At the vdW-DF-C09 level, Ag5Se2Cl in C2/m, #12 (ε_biax = +0.8% in the (001) plane) shows an electron band mass of 0.21 m0.